Within PBEsol, ScZrN2 (R-3m) is found to have a min. optical phonon freq. at Γ (imag. as negative) of 204.7 cm-1, a phonon-limited in-plane resistivity ρ_ab at 300 K of 11.27 uOhm cm, an e-ph resistivity at 300 K (I ∥ c) of 11.93 uOhm cm, a total EPC strength λ of 0.449 and an electron mean free path (EMFP) at 300 K of 9.214 nm.